First-principles data

| Formula | Symmetry | System | Method | Remark | Result | experiment |
|---|---|---|---|---|---|---|
| BaScAl | P4/nmm | - | SevenNet-l3i5 (machine-learned potential) | doubtful: it relaxed to a cell whose proportions differ from the given one's by over 8% | G_VRH 11.65 GPa; polycrystalline Young's modulus (Hill) 30.58 GPa; elastic stiffness constant C11 48.47 GPa; elastic stiffness constant C12 17.77 GPa; elastic stiffness constant C13 22.42 GPa; elastic stiffness constant C33 29.02 GPa | - |
| BrC2ILa2N4 | Pm, no. 6 | - | DFT-r2SCAN | - | formation energy per atom -1.3 eV per atom | - |
| In4NSb3 | P3m1, no. 156 | - | HSE12+SOC | - | density of states within about 0.2 eV of the Fermi energy 0.092 states/eV per atom | - |
| BeO2 | Pa-3 | - | DFT-r2SCAN | - | lowest zone-center optical phonon frequency (negative if imaginary) 353.1 1/cm; average electronic part of the relative permittivity 3.520; isotropically averaged refractive index n(λ → ∞) 1.876; linear birefringence (e-ray index minus o-ray index) 0.000 | - |
| SbTe | I4/mmm, no. 139 | - | DFT-r2SCAN | - | lowest zone-center optical phonon frequency (negative if imaginary) 62.47 1/cm | - |
| TiTaCu | P4/nmm | - | DFT-r2SCAN | - | theoretical density 10.46 g cm⁻³; mean nearest-neighbor separation 2.687 Å; unit cell dimension a 3.203 Å; lattice parameter c 9.048 Å; mean bond length between the Ta site and its 14 nearest neighbours 2.976 Å | - |
| KGaSnS4 | I-4 | +1.5% biaxial strain in the (001) plane | DFT-PBEsol | - | static k value 8 | - |
| Al2AsIn3Sb4 | R3m, no. 160 | - | optB88-vdW | - | formation energy per atom -0.2 eV per atom | - |
| HfMgO6Y2 | R-3, no. 148 | - | mBJ | - | electron effective mass m* 1.50 m₀ | - |
| Ba2O6SrW | C2/m, no. 12 | - | DFT-HSE06 | - | computed energy gap 4.3 eV | - |
| CsF6NaSe | P312, no. 149 | biaxial ε∥ = +2%, (0001) plane | DFT-r2SCAN | without LO-TO splitting | ω_max(Γ) 523 1/cm | - |
| RbK2Cl3 | P-3m1 | - | SevenNet-l3i5+D3(BJ) (machine-learned potential) | - | atomic volume 32 Å3/atom | - |
| MgZnSe2 | R-3m | -1% biaxial strain in the (0001) plane | DFT-r2SCAN | - | computed energy gap 0.8 eV | - |
| CaAg2SnTe4 | I-42m | - | DFT-HSE06 | - | electron effective mass m* 0.20 m₀ | - |
| D019 Fe3Sn | P63/mmc | -0.5% uniaxial strain along [1-100] | BLYP | - | computed energy gap 0.0 eV | - |
| zincblende magnesium telluride | - | - | r²SCAN50 | - | computed energy gap 5.5 eV | band gap 3.4 eV (zincblende, direct, low temperature) |